When W on C's site in C in Fd-3m (charge 0, spin 1, about Td symmetry, nucleus: W with 12 C at 1.86 to 2.59 Å, part of the defect and with the most spin) is calculated with DD-PBE0 on HSE06 geometries (remark: transition-metal guests' couplings missed their lab check; much of the isotropic part may be the PAW potential's error; the PAW potential made test molecules' isotropic parts too large; the orbital term is left out, and may be large; the isotropic part lacks core polarization), the tungsten-183 isotropic HFCC is -87.0 MHz.